First-principles data

the gas-phase dissociation SnMe(SiH3)⁺ (rearranged) → SnMe⁺ + SiH3 was studied in ωB97M-V//ωB97X-D3(BJ) (remark: not checked against measurements), where its D(0 K) equals 1.90 eV. CGaSc3 [Pm-3m] (DFT-r2SCAN optimised crystal structure) was studied in r²SCAN + Boltzmann transport with a constant relaxation time (remark: this method missed its lab check on Hall coefficients for a constant mean free path; its Fermi surface is small, so slight doping could change this greatly), where its ordinary Hall coefficient for ωcτ ≪ 1 at 295 K (RH < 0 for electrons) equals -221 ×10⁻¹⁰ m³/C. Within RPBE//rev-vdW-DF2, the reaction Ti(CH2)(CH3)* → Ti(CH3)* + CH2* on Si-terminated C54-TiSi2(111) is found to have a forward barrier Ea,fwd, referenced to the adsorbed reactant of 0.48 eV. Within HSE06, In9La11Ni4 [Cmmm] (structure optimized with r2SCAN, axes chosen so that b > a > c) is found to have a ballistic conductance per unit area across the (111) plane of 0.322 ×10¹⁵ S/m². Within r²SCAN-D4//PBE0-D3(BJ), the gas-phase reaction GaMe2(O2CH) → GaHMe2 + CO2 (remark: not checked against measurements) is found to have an enthalpy change of the reaction at 298 K of 112.8 kJ mol⁻¹. the gas-phase dissociative electron attachment e⁻ + PtCl2(CO)2 → PtCl(CO)2⁻ + Cl was studied in ωB97M-V//ωB97X-D3(BJ) (remark: not checked against measurements), where its Eth (thermochemical, 0 K) equals 0.34 eV. An O atom (bonded to 3 In and 1 Zn; 3.12 Å from the defect) at an O vacancy (charge +2; the missing O was bonded to 1 In and 2 Ga; nearest metals Ga at 2.2 Å, In at 2.6 Å, Ga at 3.0 Å, Zn at 3.4 Å and In at 3.5 Å) in a-InGaZnO (In:Ga:Zn = 1:3:2) was studied in HSE06 on r²SCAN geometries (remark: such values missed their lab check; a learned potential made the glass; includes a lasting rearrangement of the glass; the sign means little, as η is near 1), where its ¹⁷O quadrupolar coupling constant C_Q equals -2.93 MHz. the reaction Al(CH3CH(CH2)CH3)2(Me-amd)* → Al(CH3CH(CH2)CH3)(Me-amd)* + CH3CH(CH2)CH3* on Al/Rh-terminated RhAl(110) (Me-amd: N,N'-dimethylacetamidinate) was studied in RPBE//rev-vdW-DF2 (remark: this method puts whole depositions too far uphill), where its ΔE of reaction with adsorbates at infinite separation equals -0.91 eV. Within PBEsol, centrosymmetric orthorhombic (Pbcn) HfO2 with Al dopants on 6.25% of the metal sites and dopant-compensating vacancies on 1.56% of the O sites (Hf30Al2O63 SQS supercell, one configuration, matched to the polar phase's (111) plane at +3% biaxial strain, own lowest-energy orientation) (remark: not checked against measurements) is found to have a min(apc, bpc, cpc) of 4.986 angstrom, a middle pseudocubic lattice parameter of 5.166 angstrom and a longest edge of the pseudocubic cell of 5.551 angstrom. the aqueous conversion of [In(NH3)5(H2O)]³⁺ (octahedral, singlet) to [In(NH3)5]³⁺ (trigonal bipyramidal, singlet) (water in the balanced reaction taken as liquid) was studied in r²SCAN-D4/SMD//B3LYP-D4 with no outer waters (remark: not checked against measurements), where its Gibbs energy change under standard-state conditions at 25 °C equals 18.8 kJ mol⁻¹. The reaction SiH2(NEt2)2 → SiH(NEt2)2* + H* (SiH2(NEt2)2 = bis(diethylamino)silane) at a full inhibitor layer of (dimethylamino)trimethylsilane (bound by SiMe3(NMe2) → SiC5H14N* + ½ H2; 1.9 per nm²), less one molecule per cell, on bare Ru(0001) (1.57 nm² cell, gas at 10 Pa) was studied in transition-state theory on rev-vdW-DF2//r²SCAN+rVV10 (remark: not checked against measurements; the inhibitors move aside, over an unknown barrier; with estimated vibrations), where its Arrhenius activation energy of the reaction from the adsorbed state at 250 °C equals 0.03 eV, its log k (base 10, k in s⁻¹) for the surface reaction from the adsorbed state at 250 °C equals 12.8, its log10 of the backward rate constant (s⁻¹) at 250 °C equals 11.7 and its log10 of the reactive sticking coefficient at 250 °C equals 0.0. gaseous LaCl2(C2H4) (name: dichloro(ethylene)lanthanum) was studied in ωB97M-V//ωB97X-D3(BJ) (remark: not checked against measurements), where its adiabatic electron affinity Eea equals 1.68 eV.